First-principles data

* TiPd₆In (P4/mmm, No. 123), neutral palladium-site vacancy (next to 2 In, 8 Pd and 2 Ti), 32-site supercell: rMS-RPBEl density of states within about 0.4 eV of the Fermi level 0.479 states/eV per atom
* WAl₅ (P6₃22, No. 182), palladium on the aluminum site (site 3 of 3), 1 of 30 replaced: HSE06 (remark: doubtful: it includes the strain energy of another functional's geometry) substitution energy -0.98 eV
* Sc2HfRu3 (P-3m1), Cu substituting for Ru (next to 1 Hf and 7 Sc), 1 in 18: PBEsol density of states within about 0.4 eV of the Fermi level 0.573 states/eV per atom
* ZrFeNiPd₃ (R3m, No. 160): r²SCAN net moment 0.61 μB/atom
* Pb₃S₂Se (C2/c, No. 15): sX-LDA calculated band gap 0.53 eV
* (010) arsenopyrite-type FeAsSe surface, film 8.7 angstroms in thickness: MACE-MPA-0 (machine-learned potential) surface energy 0.93 J/m2
* AgZn₂AlTe₄ (I4̄2m, No. 121), indium on the aluminum site, 1 of 4 replaced: TPSS (remark: doubtful: it includes the strain energy of another functional's geometry) substitution energy 0.41 eV
* CoPt₂Al₄ (R3̄m, No. 166), neutral antisite aluminum on the platinum sublattice, 28-site supercell: r²SCAN+rVV10 density of states within about 0.4 eV of the Fermi level 0.318 states/eV per atom
* (100) LaTaGe surface (P4/nmm, No. 129), film 4.0 angstroms in thickness: optB88-vdW work function 2.58 eV
* (010) RhCu₅Al₆ surface (Cmmm, No. 65), film 18.9 angstroms in thickness: r²SCAN work function 4.72 eV
* Sc₅Ga₂Te (Fmmm, No. 69), neutral gallium-site vacancy, 32-site supercell: r²SCAN mean outward shift of the defect site's first shell of neighbours 0.021 Å, largest shift of a host atom 0.200 Å
* AgCuIn₂Se₂Te₂ (C2, No. 5): r²SCAN calculated smallest direct gap 0.220 eV
* SiGeS4 (P21): PBEsol+D3(BJ) (remark: doubtful: it includes the strain energy of another functional's geometry) energy of mixing from SiS2 and GeS2 in the P21/c structure 0.258 meV/atom
* Cu₂HgSnSeS₃ (Cm, No. 8): MACE-MPA-0 (machine-learned potential) shear modulus (Hill average) 19.36 GPa, Young's modulus (Hill average) 52.08 GPa, highest zone-centre vibration of the computed cell 300.3 cm⁻¹, energy of mixing from Cu2HgSnSe4 and Cu2HgSnS4 in the I-42m structure 0.550 meV/atom, Poisson's ratio (Hill average) 0.345, longitudinal speed of sound in a polycrystal 3.805 km/s
* Mg₂PdIn (P4/mmm, No. 123): HSE12s (remark: doubtful: it includes the strain energy of another functional's geometry) energy of mixing from Pd3In and Mg3In in the Pm-3m structure -197.8 meV/atom
* Sr₂Au₃AgAl₄ (C222, No. 21): optB88-vdW density of states within about 0.4 eV of the Fermi level 0.476 states/eV per atom